Computed values

Crystal & Space group & Case & Functional & Vacuum work function [eV] \\
\hline
Fe3GaSi2(10-10) & P6/mmm & - & r²SCAN & 4.44 \\
ScPtAl(112) & Pnma & - & r²SCAN & 4.12 \\
Ti6Ga2C(02-21) & P-3m1 & - & r²SCAN & 4.01 \\
CaLa8Sc7O24 & P-1 & (021) surface & GGA-PBEsol & 5.84 \\
Ti5Ge2Si2 & Cmce & (401) surface & r²SCAN & 4.36 \\
CsHg2Bi(110) & Pnma & - & r²SCAN & 3.02 \\
fluorite-type PtSn2(331) & - & - & r²SCAN & 4.42 \\
Zr2NiGe2(10-1) & C2/m & without spin polarization & DFT-LDA & 4.18 \\
OsGe2(110) & C2/m & - & r²SCAN & 4.78 \\
Ti4MoIr3 & I4/mmm & (116) surface & r²SCAN & 4.23 \\
Zr4Ru2In5(001) & P2/m & - & r²SCAN & 4.04 \\
BeHf6N4(130) & Cmcm & - & r²SCAN & 3.26 \\